{"compound": "otherwise clean Si(001)-2×1", "system": "reaction GaCH3* → Ga* + CH3* (decomposition of an adsorbed fragment; the group's CH3 moves to a surface Si atom that is two bonds from its site) bridging the two atoms of one dimer (Si and Si), 2.36 nm² cell", "method": "rev-vdW-DF2//r2SCAN+rVV10", "remark": "r2SCAN+rVV10 missed its lab check on barriers; the surface rearranged as it relaxed", "ΔE‡ (from the start of the path) [eV]": 0.84, "reverse reaction barrier [eV]": 1.93}
{"compound": "Cl-terminated Si₀.₅Ge₀.₅(100)-(2×1) (one Cl per dimer atom)", "system": "reaction SiH3Me → SiH2Me* + H* (SiH3Me = methylsilane), 1.22 nm² cell", "method": "optB88-vdW//r2SCAN+rVV10", "remark": "r2SCAN+rVV10 missed its lab check on barriers; one random arrangement of the alloy", "ΔE‡ (from the adsorbed state) [eV]": 1.67, "transition-state energy referenced to the reactants at infinite separation [eV]": 1.41}